Calculated properties

LDA run on SiO2 (silica) (Im-3m, no. 229), neutral oxygen vacancy (site 1 of 2), 24-atom cell, Si-rich (remark: doubtful: it includes the strain energy of another functional's geometry) finished: defect formation energy = 1.63 eV